Simulation summary

[ωB97M-V//ωB97X-D3(BJ)] gaseous ScMe2(OH), name: hydroxodimethylscandium (remark: not checked against measurements): vertical ionization energy = 8.85 eV, adiabatic ionization energy = 8.16 eV, vertical electron affinity = 0.19 eV, adiabatic electron affinity = 0.40 eV, anion vertical detachment energy = 0.63 eV
[r²SCAN+rVV10] hydroxylated wurtzite ZnO(0001), with 5.6 bridging OH per nm², surface Zn atom (bonded to 5 O; 1.2 Å below the adsorbate-free surface's top heavy atom; one of 2 alike) beside reacted H2S (split into SH (on Zn) and H (on O)), coverage 0.92 per nm² (remark: the slab has an unscreened polarization field; other products may be lower): shortest bond length Zn-O = 1.99 Å, longest bond length Zn-O = 2.19 Å
[TASK on r²SCAN geometries] β-Ga₂O₃ (space group C2/m) doped with 1.6×10²¹ cm⁻³ Se (2.78% substitution on the O sublattice), periodic array of neutral dopants, site beside 3 Ga (1 of them tetrahedral), at the undoped r2SCAN lattice, no spin-orbit coupling (remark: the same calculation in HSE06 missed its lab check; other states lie between the host-like edges): computed change in the band gap on doping (between the host-like band edges) = 0.252 eV
[harmonic transition-state theory on rev-vdW-DF2] TiCl₄* + AlH₃* ⟶ AlH₃Cl* + TiCl₃* step at the Al-terminated γ-TiAl (110) slab (remark: this method missed its lab check on barriers): log10 of the forward rate constant in s⁻¹ (200 °C, per site at unit coverages) = 7.8, log10 of the forward rate constant in s⁻¹ (300 °C, per site at unit coverages) = 8.6, log10 of the forward rate constant in s⁻¹ (400 °C, per site at unit coverages) = 9.2
[RPBE//rev-vdW-DF2] SiN* → N* + Si* on the Si-terminated (111) surface of NiSi₂ (remark: the surface itself rearranges): activation barrier from the adsorbed reactant = 1.03 eV
[optB88-vdW//rev-vdW-DF2] HCN adsorbed on the Si-terminated HfSi(210) surface (b < c < a) (remark: the same calculation in rev-vdW-DF2 missed its lab check on binding energies): harmonic free energy of adsorption at 10 Pa (200 °C) = -0.43 eV, harmonic free energy of adsorption at 10 Pa (300 °C) = -0.17 eV, harmonic free energy of adsorption at 10 Pa (400 °C) = 0.08 eV
[HSE06 (relaxed in HSE06) + transition-state theory with r²SCAN prefactors] an O vacancy holding one H in amorphous Ga-Zn oxide (Ga:Zn = 2:1), mean over sites (remark: a learned potential made the glass; not checked against measurements): log10 of the lowest-barrier hop's rate per second (charge +1, H moves among the metals, at 100 °C) = -11.7, log10 of the lowest-barrier hop's rate per second (charge +1, H moves among the metals, at 250 °C) = -4.5, log10 of the lowest-barrier hop's rate per second (charge +1, H moves among the metals, at 400 °C) = -0.6
[rev-vdW-DF2] the reaction CCHCHO* → CCHCO* + H* on Ir(111): C-H distance in the transition state (breaking bond) = 1.46 Å, magnitude of the transition state's imaginary frequency (rigid slab) = 437 cm-1, net Bader charge on the adsorbate in the transition state = -0.42 e, zero-point correction to the forward barrier = -0.15 eV
[PBE0-D3(BJ)//ωB97X-D3(BJ)] the gas-phase dissociative ionization e⁻ + TaCl3(NMe2) → TaCl2(NMe2) + Cl⁺ + 2 e⁻ (remark: not checked against measurements; a ground state's spin is unsure): thermochemical threshold energy at 0 K = 17.64 eV
[PBE0-D3(BJ)//ωB97X-D3(BJ)] gas-phase ion-pair formation e⁻ + GeCl2(NHMe2) → GeCl2⁻ + HNMe2⁺ + e⁻ (remark: not checked against measurements): thermochemical threshold energy at 0 K = 7.73 eV
[HSE06] wurtzite GaN in P63mc, interstitial Ga, charge +2, spin 1/2, about C3v symmetry, nucleus: N with 4 Ga at 1.93 to 1.95 Å, 5.85 Å from the atom with the most spin, mean of 3 alike: principal ¹⁴N hyperfine value (smallest in size) = 2.78 MHz, principal ¹⁴N hyperfine value (middle in size) = 2.79 MHz, principal ¹⁴N hyperfine value (largest in size) = 3.92 MHz, core-polarization part of the isotropic ¹⁴N hyperfine coupling = -0.31 MHz
[a collision-limit estimate on CCSD(T)//PBE0-D3(BJ)] gas-phase reaction Ta(NEt)(OEt)3 → Ta(NEt)(OEt)2 + OEt (remark: not checked against measurements): log10 of an upper bound on the high-pressure rate constant in s⁻¹ (200 °C) = -32.2, log10 of an upper bound on the high-pressure rate constant in s⁻¹ (300 °C) = -22.9, log10 of an upper bound on the high-pressure rate constant in s⁻¹ (400 °C) = -16.4